low-cristobalite SiO2 (101) facet terminated by single silanols at 4.9/nm², C atom (in CH3AlCl; bonded to 3 H and Al) of the adsorbed product of the step O-H* + AlMe2Cl → O-AlMeCl* + CH4, surface coverage 0.61 nm⁻² by r²SCAN ΔSCF on r²SCAN+rVV10 geometries (remark: not checked against measurements; the product may have lower forms) => ΔBE(C 1s) vs. C bonded to 3 H and Al in AlMe2Cl(g) -0.64 eV, initial-state part of the C 1s shift (relative to C bonded to 3 H and Al in gaseous AlMe2Cl) -0.07 eV, final-state (screening) part of the C 1s shift (relative to C bonded to 3 H and Al in gaseous AlMe2Cl) -0.57 eV
one NO molecule on free-standing nanoporous monolayer h-BN (one six-atom ring removed, 6 rim atoms each terminated by one H), dissociated and chemisorbed by RPBE-D3(0) on r²SCAN+rVV10 geometries (remark: bonds of the sheet break open; the molecule pulls one of the sheet's atoms from its place; one such state, which may not be the lowest) => net magnetic moment 1 Bohr magnetons
bare β-Si3N4(0001), band of the C-H stretch of CH3 bonded to C (mixed with the C-H stretch of CH2 bonded to C and N; the 2nd highest in wavenumber of 3 such; one mode per cell) at the reacting site after the step Hf(NEtMe)4 → Hf(NEtMe)3* + NEtMe*, 1.5 nm² cell by rev-vdW-DF2 (remark: not checked against measurements; the product may have lower forms) => infrared intensity I⊥ (per cell, field perpendicular to the surface plane) 7.3 km/mol
pristine am-InGaZnO4 surface, O atom (bonded to C and Si, and to Ga of the surface) of intact adsorbed Si(OEt)4, surface coverage 0.86 nm⁻² by HSE06 ΔSCF on r²SCAN+rVV10 geometries (remark: its lab check passed, but had no case like this; one small patch, and a learned potential made the glass; at best metastable, as a reacted form is lower) => O 1s XPS peak position on a binding-energy scale zeroed at the adsorbate-free surface's vacuum level and calibrated with one measured line 537.61 eV, ΔEB(O 1s) relative to the substrate line 1.56 eV
Ge(100)-p(2×2) + 3.1 F/nm², adsorbed on the bare buckled-dimer surface, 1.28 nm² supercell by r²SCAN+rVV10 (remark: this method missed its lab check on level shifts) => ΔV_vac relative to the unmodified surface, referenced to the bulk-like potential in the slab interior 1.14 eV
Pca21 Y:ZrO2 (6.25% Y on the cation sublattice, 1.56% compensating V_O on the O sublattice, dopants filling adjacent (001) cation planes in sequence), Zr30Y2O63 simulation cell under stress-free conditions, homogeneous 180° switching through the Pbcm structure with oxygen crossing the metal-atom planes by PBEsol (remark: the same calculation in r2SCAN+rVV10 missed its lab check; real films switch at far lower fields) => Ec (intrinsic, max. path slope, forward) 15.1 MV/cm, ideal coercive field from the steepest point of the switching energy profile, backward 15.2 MV/cm
Ru (P63/mmc), (0001) cleavage through a layer of substitutional Al on Ru sites, aluminum sheet concentration 3.95/nm², equivalent to 1 in every 4 primitive planar cells, neutral supercell, split at an interlayer distance of 2.13 Å and then relaxed, Al on the exposed face by r²SCAN => Bader charge on Al 1.59 e, minimum Al-Ru distance 2.709 angstrom, z(Al) − z(topmost host atom) 0.16 angstrom
a-TiO2 slab with 4.1 surface OH per nm², reaction C4H9S* + H2O → BuSH + OH* at a full inhibitor layer of butanethiol (bound by BuSH + OH* → C4H9S* + H2O; 2.7 per nm²), 1.46 nm² slab cell, gas phase at 10 Pa by transition-state theory on r²SCAN+rVV10 (remark: this method missed its lab check on layers' densities and losses; one patch of a glass that a learned potential made) => log10 k_des (k_des in s⁻¹) for the gaseous product at 250 °C 9.2, log10 of the reaction probability at 250 °C -0.9
(0001)-oriented hexagonal La2O3 with a hydroxylated surface carrying 10.0 OH sites per nm², N atom (in C4H12HfN2; bonded to 2 C and Hf; one of 2 alike) of the adsorbed product of the step O-H* + O-Hf(NMe2)3* → (O)2Hf(NMe2)2* + HNMe2 (earlier: Hf(NMe2)4 binds at O-H and loses NMe2 as HNMe2), surface coverage 0.83 nm⁻² by PBEsol ΔSCF on r²SCAN+rVV10 geometries (remark: its lab check passed, but had no case like this; one of several forms of this termination; the surface is metastable, as it has a lower form; the product may have lower forms; a little less sure, as it converged slowly) => N 1s XPS peak position on a binding-energy scale zeroed at the adsorbate-free surface's vacuum level and calibrated with one measured line 401.08 eV
clean W(110), reaction Mo(C6H6)2 → Mo(C6H6)* + C6H6* at a full inhibitor layer of butanethiol (bound by BuSH → C4H9* + S* + ½ H2; 2.7 per nm²), 1.48 nm² slab cell, gas phase at 10 Pa by transition-state theory on rev-vdW-DF2//r²SCAN+rVV10 (remark: not checked against measurements; a by-product's leaving isn't counted; a spectator ligand has slipped on or left its metal; a structure isn't fully relaxed; from a constrained structure, not a true saddle; the inhibitors move aside, over an unknown barrier; with estimated vibrations) => log10(net TOF / s⁻¹) at 150 °C, without competing reactions -16.4, log10(net TOF / s⁻¹) at 250 °C, without competing reactions -13.5, log10(net TOF / s⁻¹) at 350 °C, without competing reactions -11.6
monoclinic HfO2, La_{Hf}-V_{O} pair, oxygen site having 3 hafnium neighbours, mean distance 2.08 Å, excess of spin-up over spin-down worth 1 μB at charge +2 and 0 μB at charge +1 by HISS (remark: such values missed their lab check) => effective phonon frequency ħΩ for charge state +2 in the +2/+1 configuration coordinate diagram 26 meV, ΔE_rel at q = +1, initial geometry q = +2 1.57 eV, Huang–Rhys factor S for relaxation in charge state +1 from the geometry of charge state +2 46, effective phonon frequency ħΩ for charge state +1 in the +2/+1 configuration coordinate diagram 30 meV, photoluminescence linewidth at 0 K for recombination of a conduction-band electron with the defect in charge state +2 0.57 eV
diamond cubic Si (Fd-3m), Be_{i} defect, overall spin moment 0 μB when the defect charge is +2, 1 μB when it is +1 by DD-r²SCAN (remark: one vibration describes it poorly; such values missed their lab check) => Huang–Rhys factor S for relaxation in charge state +2 from the geometry of charge state +1 4.0, effective phonon frequency ħΩ for charge state +2 in the +2/+1 configuration coordinate diagram 28 meV, Huang–Rhys factor S for relaxation in charge state +1 from the geometry of charge state +2 1.8, effective phonon frequency ħΩ for charge state +1 in the +2/+1 configuration coordinate diagram 21 meV, full width at half maximum of the emission band at 0 K for hole capture at charge +1 0.02 eV
amorphous In-Ga-O with In:Ga = 1:2, O atom (bonded to 1 In and 2 Ga; 2.76 Å from the defect) at interstitial H (charge +1; as a hydroxyl; nearest metals Ga at 2.4 Å, In at 2.5 Å, Ga at 2.6 Å, In at 2.7 Å and Ga at 2.8 Å) by LAK on r²SCAN geometries (remark: such values missed their lab check; a learned potential made the glass) => ¹⁷O quadrupolar coupling constant C_Q 3.76 MHz
amorphous In-Zn-O with In:Zn = 1:3, O atom (bonded to 4 Zn; 3.97 Å from the defect) at interstitial H (charge +1; as a hydroxyl; nearest metals Zn at 2.2 Å, Zn at 2.3 Å, In at 2.7 Å, In at 2.8 Å and Zn at 2.9 Å) by r²SCAN (remark: such values missed their lab check; a learned potential made the glass) => ¹⁷O quadrupolar coupling constant C_Q 1.68 MHz, EFG asymmetry parameter η 0.48
one oxygen atom introduced into the amorphous TiSi structure, one simulation cell, energetically preferred site, four Ti atoms at 1.92, 1.97, 2.04 and 2.05 Å, ZPE neglected by PBEsol on rescaled r²SCAN geometries (remark: not checked against measurements; a most stable site has a host atom moved to another place, and a lower one may have been missed; a learned potential made the glass) => energy change per atom on dissolving from triplet O2 gas into the most stable site -3.91 eV
vapor-phase ligand metathesis of SiH2I2 with AlH3 giving SiH3I and AlH2I by ωB97M-V//ωB97X-D3(BJ) (remark: not checked against measurements) => enthalpy of reaction at 298 K -74.5 kJ/mol, reaction free energy ΔG at 100 °C and 1 bar -78.9 kJ/mol, reaction free energy ΔG at 200 °C and 1 bar -80.2 kJ/mol, reaction free energy ΔG at 300 °C and 1 bar -81.6 kJ/mol, reaction free energy ΔG at 400 °C and 1 bar -83.0 kJ/mol